Simulation summary

optB88-vdW gives Ba2CdH6 in Fm-3m a mean electron effective mass of 0.44 electron masses.
PBEsol gives CdNa2Se2 in P3m1 a mean electron effective mass of 0.09 electron masses.
LDA gives ordered Mg0.5Zn0.5TlF3 in Fm-3m a mean electron effective mass of 0.42 electron masses.
r2SCAN predicts that LuInS2 in R3m has a mean electron effective mass of 0.45 electron masses.
WC gives AgYSe2 in C2/m a mean electron effective mass of 0.19 electron masses.
HSE06+D3(BJ) gives ordered SnSe0.75S1.25 in Cm a mean electron effective mass of 0.47 electron masses.
r2SCAN+rVV10 predicts that CuNiC4N4 in Cmcm (remark: doubtful) has a mean electron effective mass of 1.65 electron masses.
OFR2 predicts that AlGa2PAs2 in P3m1 has a mean electron effective mass of 0.09 electron masses.
PBEsol gives SrSnS2 in Cm (remark: doubtful: the gap is so narrow that the bands may be inverted) a mean electron effective mass of 0.14 electron masses.
PBEsol gives Bi3LuO4Br4 in I4mm a mean electron effective mass of 0.28 electron masses.
rVV10 predicts that Hf2SnS5Se in P3m1 has a mean electron effective mass of 0.55 electron masses.
r2SCAN+D3(BJ)-ATM predicts that AlInSrSe4 in P4/nbm has a mean electron effective mass of 0.28 electron masses.
HSE06 predicts that ScInN2 in P2/m has a mean electron effective mass of 0.35 electron masses.
PBEsol predicts that CdAg2SiS2Se2 in Fmm2 has a mean electron effective mass of 0.11 electron masses.
HISS predicts that YAlO2S in P4mm has a mean electron effective mass of 0.49 electron masses.
r2SCAN gives ZrCu2Se3 in C2/m a mean electron effective mass of 0.82 electron masses.
LDA gives RhSrO6I in P312 a mean electron effective mass of 0.93 electron masses.
r2SCAN gives TlBa2SbO6 in I4/m a mean electron effective mass of 0.30 electron masses.
PBEsol predicts that GaIrNbLi in F-43m has a mean electron effective mass of 0.28 electron masses.
r2SCAN gives Ag4Ge2S2Te3Se in P1 (remark: doubtful: the gap is so narrow that the bands may be inverted) a mean electron effective mass of 0.10 electron masses.
PBEsol gives AuCs2F in R-3m a mean electron effective mass of 0.42 electron masses.
PBEsol predicts that Al5PAs3Sb in Imm2 (remark: doubtful) has a mean electron effective mass of 0.35 electron masses.
r2SCAN gives K3HF2 in Immm a mean electron effective mass of 1.04 electron masses.
mBJ gives ordered GeSe0.5S0.5 in Cm (remark: doubtful) a mean electron effective mass of 0.34 electron masses.